Calculated properties

Compound & Space group & System & Theory & Surface energy γ [J m-2] \\
\hline
Ta3WN4 & Imm2 & (100) surface, 7.3 Å film & MACE-MPA-0 (machine-learned potential) & 2.28 \\
cubic sulphur (11-20) surface & Pm-3m & d$_{slab}$ = 8.9 Å & PET-OMAD-S (machine-learned potential) & 0.24 \\